Computed values

When Ca2B5 in C2/c is calculated with r2SCAN, the reflectivity (450 nm) is 35 %, the reflectivity (550 nm) is 37 %, the reflectivity (633 nm) is 37 % and the reflectivity (650 nm) is 36 %. We ran r2SCAN on Mg<sub>9</sub>In<sub>4</sub> in I4/m, tetragonal and found that its reflectivity (450 nm) is 86 %, its reflectivity (550 nm) is 87 %, its reflectivity (633 nm) is 86 % and its reflectivity (650 nm) is 86 %. We ran r2SCAN on Nb2V4W3 in P-3m1 and found that its reflectivity (450 nm) is 56 %, its reflectivity (550 nm) is 56 %, its reflectivity (633 nm) is 58 % and its reflectivity (650 nm) is 59 %. When TiRhPdAl in I-4m2, tetragonal is calculated with r2SCAN, the reflectivity (450 nm) is 50 %, the reflectivity (550 nm) is 51 %, the reflectivity (633 nm) is 50 % and the reflectivity (650 nm) is 50 %. We ran r2SCAN on Mg<sub>3</sub>Sb in I4/mmm, tetragonal and found that its reflectivity (450 nm) is 59 %, its reflectivity (550 nm) is 63 %, its reflectivity (633 nm) is 62 % and its reflectivity (650 nm) is 61 %. When Sc<sub>5</sub>Ga<sub>2</sub>Ge<sub>2</sub> in Cmce, orthorhombic is calculated with r2SCAN, the reflectivity (450 nm) is 42 %, the reflectivity (550 nm) is 43 %, the reflectivity (633 nm) is 50 % and the reflectivity (650 nm) is 50 %. We ran r2SCAN on Sr<sub>2</sub>PdAg<sub>3</sub>Ga<sub>4</sub> in P-4m2, tetragonal and found that its reflectivity (450 nm) is 66 %, its reflectivity (550 nm) is 75 %, its reflectivity (633 nm) is 77 % and its reflectivity (650 nm) is 77 %. We ran r2SCAN on Ti2Ni3Pd3 in Pmmm and found that its reflectivity (450 nm) is 68 %, its reflectivity (550 nm) is 67 %, its reflectivity (633 nm) is 66 % and its reflectivity (650 nm) is 66 %. When Li<sub>5</sub>Sr<sub>2</sub>Ag<sub>5</sub> in Pmmm, orthorhombic is calculated with r2SCAN, the reflectivity (450 nm) is 75 %, the reflectivity (550 nm) is 80 %, the reflectivity (633 nm) is 81 % and the reflectivity (650 nm) is 82 %. When Ca<sub>2</sub>HfTaAs<sub>4</sub> in P2/m, monoclinic is calculated with r2SCAN, the reflectivity (450 nm) is 31 %, the reflectivity (550 nm) is 36 %, the reflectivity (633 nm) is 40 % and the reflectivity (650 nm) is 41 %. When Sc<sub>2</sub>Ru<sub>3</sub>Sn in Cmmm, orthorhombic is calculated with r2SCAN, the reflectivity (450 nm) is 43 %, the reflectivity (550 nm) is 43 %, the reflectivity (633 nm) is 42 % and the reflectivity (650 nm) is 41 %. We ran r2SCAN on Co<sub>5</sub>Ga<sub>4</sub>Ge in P4/mmm, tetragonal and found that its reflectivity (450 nm) is 44 %, its reflectivity (550 nm) is 47 %, its reflectivity (633 nm) is 48 % and its reflectivity (650 nm) is 49 %. We ran r2SCAN on NiRu<sub>2</sub>B<sub>2</sub> in P4/mbm, tetragonal and found that its reflectivity (450 nm) is 62 %, its reflectivity (550 nm) is 66 %, its reflectivity (633 nm) is 67 % and its reflectivity (650 nm) is 67 %. We ran r2SCAN on TaNb<sub>2</sub>Zn in P4mm, tetragonal and found that its reflectivity (450 nm) is 54 %, its reflectivity (550 nm) is 59 %, its reflectivity (633 nm) is 62 % and its reflectivity (650 nm) is 62 %. When CrRhIr in I4mm, tetragonal is calculated with r2SCAN, the reflectivity (450 nm) is 66 %, the reflectivity (550 nm) is 68 %, the reflectivity (633 nm) is 70 % and the reflectivity (650 nm) is 70 %. We ran r2SCAN on Pd<sub>4</sub>AgAl in P4/mmm, tetragonal and found that its reflectivity (450 nm) is 51 %, its reflectivity (550 nm) is 54 %, its reflectivity (633 nm) is 58 % and its reflectivity (650 nm) is 58 %. We ran r2SCAN on BaMgIn3 in I4mm and found that its reflectivity (450 nm) is 64 %, its reflectivity (550 nm) is 60 %, its reflectivity (633 nm) is 59 % and its reflectivity (650 nm) is 60 %. When Y3Sc2Mg in P4/mmm is calculated with r2SCAN, the reflectivity (450 nm) is 52 %, the reflectivity (550 nm) is 50 %, the reflectivity (633 nm) is 46 % and the reflectivity (650 nm) is 47 %. When hafnium copper tin carbide (Hf4CuSnC2) in P-6m2 is calculated with r2SCAN, the reflectivity (450 nm) is 41 %, the reflectivity (550 nm) is 47 %, the reflectivity (633 nm) is 45 % and the reflectivity (650 nm) is 47 %. When Ag<sub>6</sub>CdTe<sub>4</sub> in I-42m, tetragonal is calculated with r²SCAN+rVV10, the reflectivity (450 nm) is 44 %, the reflectivity (550 nm) is 40 %, the reflectivity (633 nm) is 40 % and the reflectivity (650 nm) is 40 %. When Y<sub>9</sub>Mg<sub>5</sub>Pt<sub>4</sub> in P4/mmm, tetragonal is calculated with r2SCAN, the reflectivity (450 nm) is 48 %, the reflectivity (550 nm) is 50 %, the reflectivity (633 nm) is 53 % and the reflectivity (650 nm) is 54 %. When Mg<sub>5</sub>Zn<sub>4</sub>Sn in P4/mmm, tetragonal is calculated with r2SCAN, the reflectivity (450 nm) is 81 %, the reflectivity (550 nm) is 76 %, the reflectivity (633 nm) is 81 % and the reflectivity (650 nm) is 84 %. When Y<sub>2</sub>MgRh<sub>4</sub>Sn<sub>3</sub> in P-4m2, tetragonal is calculated with r2SCAN, the reflectivity (450 nm) is 49 %, the reflectivity (550 nm) is 53 %, the reflectivity (633 nm) is 51 % and the reflectivity (650 nm) is 51 %. We ran r²SCAN+rVV10 on TiTeS in P2<sub>1</sub>/m, monoclinic and found that its reflectivity (450 nm) is 32 %, its reflectivity (550 nm) is 34 %, its reflectivity (633 nm) is 40 % and its reflectivity (650 nm) is 41 %.